We ran r²SCAN on AuRh7 [Fm-3m] (-1.2% uniaxial strain along [110]) and found that its density of states N(E) averaged over approximately EF ± 0.2 eV is 1.582 states/eV per atom, its strain-induced change in total energy is 2.217 meV per atom and its uniaxial stress (tension positive) is -4.377 GPa.
We ran r2SCAN+rVV10 on tetragonal Mn2FePtPd2 [P4mm, #99] (+3% axial strain in the [110] direction) (remark: not the ground state) and found that its density of states N(E) averaged over approximately EF ± 0.2 eV is 0.484 states/eV per atom, its spin polarization around the Fermi energy is -54.08 %, its max. atomic spin moment ms is 4.137 μB, its strain-induced change in total energy is 5.085 meV per atom and its uniaxial stress (tension positive) is 2.670 GPa.
We ran GLLB-SC on BaTiS4 [C2/c] (remark: doubtful) and found that its electron effective mass is 2.72 mₑ.
When tetragonal ScPb2TaO6 [P4/mbm, #127] (-3% axial strain in the [100] direction) is calculated with HSE06, the cell length c is 8.293 Å, the crystallographic density Dx is 9.265 g/cm3, the mean nearest-neighbor separation is 2.090 Å, the minimum first-shell distance around O is 1.985 Å, the distance from oxygen to the furthest atom in its first coordination sphere is 2.162 Å and the mean lateral strain ε_lat is 0.896 %.
We ran PET-OMat-S (machine-learned potential) on hexagonal FeCo6Ge [P-6m2, #187] and found that its K0 is 120 GPa.
When Mg2CrTaN4 [P2/m] (+1.5% uniaxial strain along [100]) is calculated with PBEsol, the net magnetic moment μ is 0.0 μB per atom.
We ran HSE06+D3(BJ) on triclinic C7H5Br2NO2 [P-1, #2] (-3% axial strain in the [001] direction) and found that its calculated smallest valence-to-conduction band gap at the same k-point is 3.841 eV and its harmonic average of the effective mass of holes over crystal directions is 2.904 mₑ.
When orthorhombic TaWRhNi5 [Amm2, #38] is calculated with r²SCAN, the crystallographic density Dx is 12.89 g/cm3, the mean nearest-neighbor separation is 2.525 Å, the unit-cell parameter a is 4.278 Å, the unit-cell edge length b is 5.144 Å, the cell length c is 8.908 Å and the ⟨dNN⟩ (Rh site, 12-fold coordination) is 2.598 Å.
When tetragonal Zr2VMnGe2 [P-4m2, #115] is calculated with PBEsol (remark: doubtful), the lowest zone-center optical phonon frequency (negative if imaginary) is 88.52 cm^-1.
We ran PET-OMat-S (machine-learned potential) on hexagonal ZrMnGaC [P-6m2, #187] and found that its lowest zone-center optical phonon frequency (negative if imaginary) is 74.49 cm^-1.
We ran r2SCAN+D3(BJ) on VPt2Se6 [P-3m1] and found that its crystallographic density Dx is 8.091 g/cm3, its mean nearest-neighbor separation is 2.513 Å, its unit-cell parameter a is 3.668 Å, its cell length c is 16.12 Å and its ⟨dNN⟩ (Se site, 3-fold coordination) is 2.514 Å.
We ran LDA on tetragonal RuPt6Ni [P4/mmm, #123] and found that its volume per atom is 14 Å³ per atom.